First-principles data

Calculations on an N atom (bonded to 2 H and C, and to Hf of the surface; donating an H bond to O) of intact adsorbed BuNH2 on hydroxylated monoclinic HfO2 (-111) facet with 2.3 terminal OH and 2.3 μ-OH groups per nm² (0.76 nm⁻² coverage) with r2SCAN+rVV10 yield a shortest N-H bond distance of 1.02 Å, a distance from N to its farthest bonded H neighbor of 1.03 Å, a N–C bond length of 1.48 Å, a d(N–Hf_surf) of 2.36 Å, a H···O hydrogen-bond length (as donor) of 1.94 Å and a height along the surface normal, measured from the adsorbate-free slab's topmost heavy atom of 0.5 Å.

With r2SCAN+rVV10, we obtain for a surface N atom (bonded to 3 H and Si; donating an H bond to N; 0.8 Å below the adsorbate-free surface's top heavy atom) beside intact adsorbed SiCl4 on NH2/NH-terminated a-Si3N4 (4.3 NH2 nm⁻², 4.3 NH nm⁻²) (0.86 nm⁻² coverage) (remark: one small patch, and a learned potential made the glass; the surface is metastable, as it has a lower form; a bond of the surface opens) a shortest N-H bond distance of 1.01 Å, a distance from N to its farthest bonded H neighbor of 1.08 Å, a N–Si bond length of 1.84 Å and a H···N hydrogen-bond length (as donor) of 1.67 Å.

With r2SCAN+rVV10, we obtain for an N atom (in C4H12N, which has no bond to the surface; bonded to 2 H and 2 C; donating 2 H bonds to O) of reacted HNEt2 (turned into C4H12N (with H from the slab, with no bond to the surface)) on α-cristobalite SiO2(101) surface with 4.9 single silanol groups per nm² (0.61 nm⁻² coverage) (remark: other products may be lower) a shortest N-H bond distance of 1.03 Å, a distance from N to its farthest bonded H neighbor of 1.12 Å, a shortest N-C bond distance of 1.48 Å, a distance from N to its farthest bonded C neighbor of 1.49 Å, a minimum d(H···A) for hydrogen bonds donated to O of 1.45 Å and a height along the surface normal, measured from the adsorbate-free slab's topmost heavy atom of 1.3 Å.

Calculations on a surface N atom (bonded to 2 H and Si, and to Mg of the adsorbate; level with the adsorbate-free surface's top heavy atom; one of 2 alike) beside intact adsorbed MgCp2 on Si(100)-2×1 surface saturated with H–Si–Si–NH2 dimers, all oriented the same way within a row (0.85 nm⁻² coverage) with r2SCAN+rVV10 (remark: partly dissociated, with a bond stretched by over 18%) yield a shortest N-H bond distance of 1.02 Å, a distance from N to its farthest bonded H neighbor of 1.03 Å, a N–Si bond length of 1.79 Å and a r(N_surf–Mg_ads) of 2.26 Å.